DFT results

Ca3In11 [Immm]
functional: DFT-r2SCAN
ε″ (interband, 3 eV): 12
ε″ (interband, 5 eV): 3.3